Task: estimate the LAK on r2SCAN geometries result for an O atom (bonded to 3 In at 2.05 to 2.12 Å) in amorphous InGaZnO4 (defect-free, quenched sample 1) (remark: such values missed their lab check; a learned potential made the glass).
Answer: ¹⁷O quadrupole coupling C_Q (eQV_zz/h) 4.55 MHz